Computed values

G0W0@ωB97X-D3(BJ)//ωB97X-D3(BJ) gives gaseous SnEt2Cl (name: chlorodiethyltin) (remark: not checked against measurements) a binding energy of occupied level 7 (counted from the highest, with levels of like energy grouped) of 13.3 eV, a binding energy of occupied level 8 (counted from the highest, with levels of like energy grouped) of 13.7 eV, a binding energy of occupied level 9 (counted from the highest, with levels of like energy grouped) of 14.0 eV, a binding energy of occupied level 10 (counted from the highest, with levels of like energy grouped) of 14.8 eV, a binding energy of occupied level 11 (counted from the highest, with levels of like energy grouped) of 15.5 eV and a binding energy of occupied level 12 (counted from the highest, with levels of like energy grouped) of 15.5 eV.
G0W0@ωB97X-D3(BJ)//ωB97X-D3(BJ) predicts that gaseous BMe2(tBu) (name: (tert-butyl)dimethylborane) has a binding energy of occupied level 7 (counted from the highest, with levels of like energy grouped) of 14.0 eV, a binding energy of occupied level 8 (counted from the highest, with levels of like energy grouped) of 14.3 eV, a binding energy of occupied level 9 (counted from the highest, with levels of like energy grouped) of 14.7 eV, a binding energy of occupied level 10 (counted from the highest, with levels of like energy grouped) of 15.1 eV, a binding energy of occupied level 11 (counted from the highest, with levels of like energy grouped) of 16.0 eV and a binding energy of occupied level 12 (counted from the highest, with levels of like energy grouped) of 18.5 eV.
G0W0@ωB97X-D3(BJ)//ωB97X-D3(BJ) predicts that gaseous SiCl2(SMe) (name: dichloro(methanethiolato)silicon) (remark: not checked against measurements) has a binding energy of occupied level 7 (counted from the highest, with levels of like energy grouped) of 12.7 eV, a binding energy of occupied level 8 (counted from the highest, with levels of like energy grouped) of 13.0 eV, a binding energy of occupied level 9 (counted from the highest, with levels of like energy grouped) of 13.3 eV, a binding energy of occupied level 10 (counted from the highest, with levels of like energy grouped) of 13.7 eV, a binding energy of occupied level 11 (counted from the highest, with levels of like energy grouped) of 14.4 eV and a binding energy of occupied level 12 (counted from the highest, with levels of like energy grouped) of 15.6 eV.
G0W0@ωB97X-D3(BJ)//ωB97X-D3(BJ) gives gaseous Ru(N2) (name: (dinitrogen)ruthenium) (remark: not checked against measurements) a binding energy of occupied level 7 (counted from the highest, with levels of like energy grouped) of 14.6 eV, a binding energy of occupied level 8 (counted from the highest, with levels of like energy grouped) of 15.2 eV, a binding energy of occupied level 9 (counted from the highest, with levels of like energy grouped) of 18.9 eV and a binding energy of occupied level 10 (counted from the highest, with levels of like energy grouped) of 33.1 eV.
G0W0@ωB97X-D3(BJ)//ωB97X-D3(BJ) gives gaseous Ir(O)H2 (name: dihydridooxoiridium) (remark: not checked against measurements) a binding energy of occupied level 7 (counted from the highest, with levels of like energy grouped) of 13.0 eV, a binding energy of occupied level 8 (counted from the highest, with levels of like energy grouped) of 13.0 eV, a binding energy of occupied level 9 (counted from the highest, with levels of like energy grouped) of 13.8 eV, a binding energy of occupied level 10 (counted from the highest, with levels of like energy grouped) of 14.3 eV, a binding energy of occupied level 11 (counted from the highest, with levels of like energy grouped) of 14.7 eV and a binding energy of occupied level 12 (counted from the highest, with levels of like energy grouped) of 14.9 eV.
G0W0@ωB97X-D3(BJ)//ωB97X-D3(BJ) gives gaseous CH2FO (name: fluoromethoxy radical) (remark: not checked against measurements) a binding energy of occupied level 7 (counted from the highest, with levels of like energy grouped) of 17.2 eV, a binding energy of occupied level 8 (counted from the highest, with levels of like energy grouped) of 17.7 eV, a binding energy of occupied level 9 (counted from the highest, with levels of like energy grouped) of 18.2 eV, a binding energy of occupied level 10 (counted from the highest, with levels of like energy grouped) of 18.5 eV, a binding energy of occupied level 11 (counted from the highest, with levels of like energy grouped) of 19.1 eV and a binding energy of occupied level 12 (counted from the highest, with levels of like energy grouped) of 22.4 eV.
G0W0@ωB97X-D3(BJ)//ωB97X-D3(BJ) gives gaseous TiCpCl2 (name: dichloro(cyclopentadienyl)titanium) (remark: not checked against measurements) a binding energy of occupied level 7 (counted from the highest, with levels of like energy grouped) of 12.3 eV, a binding energy of occupied level 8 (counted from the highest, with levels of like energy grouped) of 14.0 eV, a binding energy of occupied level 9 (counted from the highest, with levels of like energy grouped) of 14.3 eV, a binding energy of occupied level 10 (counted from the highest, with levels of like energy grouped) of 14.6 eV, a binding energy of occupied level 11 (counted from the highest, with levels of like energy grouped) of 18.4 eV and a binding energy of occupied level 12 (counted from the highest, with levels of like energy grouped) of 18.8 eV.
G0W0@ωB97X-D3(BJ)//ωB97X-D3(BJ) gives gaseous As(CF3)2 (name: bis(trifluoromethyl)arsenic) (remark: not checked against measurements) a binding energy of occupied level 7 (counted from the highest, with levels of like energy grouped) of 16.3 eV, a binding energy of occupied level 8 (counted from the highest, with levels of like energy grouped) of 17.2 eV, a binding energy of occupied level 9 (counted from the highest, with levels of like energy grouped) of 17.2 eV, a binding energy of occupied level 10 (counted from the highest, with levels of like energy grouped) of 17.7 eV, a binding energy of occupied level 11 (counted from the highest, with levels of like energy grouped) of 19.7 eV and a binding energy of occupied level 12 (counted from the highest, with levels of like energy grouped) of 20.5 eV.
G0W0@ωB97X-D3(BJ)//ωB97X-D3(BJ) predicts that gaseous SiF(NMe2)3 (name: tris(dimethylamino)fluorosilane) has a binding energy of occupied level 7 (counted from the highest, with levels of like energy grouped) of 15.1 eV, a binding energy of occupied level 8 (counted from the highest, with levels of like energy grouped) of 15.2 eV, a binding energy of occupied level 9 (counted from the highest, with levels of like energy grouped) of 15.4 eV, a binding energy of occupied level 10 (counted from the highest, with levels of like energy grouped) of 15.6 eV, a binding energy of occupied level 11 (counted from the highest, with levels of like energy grouped) of 16.4 eV and a binding energy of occupied level 12 (counted from the highest, with levels of like energy grouped) of 16.5 eV.
G0W0@ωB97X-D3(BJ)//ωB97X-D3(BJ) gives gaseous ZrMe (name: methylzirconium) (remark: not checked against measurements; a ground state's spin is unsure) a binding energy of occupied level 7 (counted from the highest, with levels of like energy grouped) of 36.7 eV and a binding energy of occupied level 8 (counted from the highest, with levels of like energy grouped) of 37.6 eV.
G0W0@ωB97X-D3(BJ)//ωB97X-D3(BJ) predicts that gaseous CH3CO (name: acetyl radical) (remark: not checked against measurements) has a binding energy of occupied level 7 (counted from the highest, with levels of like energy grouped) of 16.5 eV, a binding energy of occupied level 8 (counted from the highest, with levels of like energy grouped) of 18.1 eV, a binding energy of occupied level 9 (counted from the highest, with levels of like energy grouped) of 18.8 eV, a binding energy of occupied level 10 (counted from the highest, with levels of like energy grouped) of 24.7 eV and a binding energy of occupied level 11 (counted from the highest, with levels of like energy grouped) of 33.5 eV.
G0W0@ωB97X-D3(BJ)//ωB97X-D3(BJ) predicts that gaseous TaBr5 (name: tantalum pentabromide) (remark: not checked against measurements) has a binding energy of occupied level 7 (counted from the highest, with levels of like energy grouped) of 14.1 eV, a binding energy of occupied level 8 (counted from the highest, with levels of like energy grouped) of 23.9 eV, a binding energy of occupied level 9 (counted from the highest, with levels of like energy grouped) of 24.4 eV and a binding energy of occupied level 10 (counted from the highest, with levels of like energy grouped) of 24.8 eV.